transition-state theory on HSE06-D3(BJ)//r²SCAN+rVV10 run on a-SiO2 (4.1 OH/nm²), MoOCl4 adsorbed on a full inhibitor layer of butylphosphonic acid (bound by BuPO3H2 + OH* → PC4H10O3* + H2O; 3.4 per nm²), less one molecule per cell,, slab cell with a surface area of 1.45 nm² (remark: not checked against measurements; one patch of a glass that a learned potential made; the slab has a lower form; with estimated vibrations) finished: Arrhenius activation energy of molecular desorption at 400 °C = 1.53 eV, log10 k_des (k_des in s⁻¹) for desorption of the intact molecule at 250 °C = 3.3, log10 k_des (k_des in s⁻¹) for desorption of the intact molecule at 400 °C = 6.6, log10 k_des (k_des in s⁻¹) for desorption of the intact molecule at 550 °C = 8.7
harmonic transition-state theory on r²SCAN+rVV10//rev-vdW-DF2 run on the reaction cyclo[CH(SiI2)CHCHCHCH]* → (Cp)* + SiI2* on Co/Si-terminated CoSi(100) (remark: the same calculation in rev-vdW-DF2 missed its lab check on barriers; the barrier may be far too high, as the path may not begin at the reactant's lowest pose; the slab's lower magnetic state isn't used) finished: log10 of the backward rate constant in site⁻¹ s⁻¹ at 300 °C and unit coverages = 3.0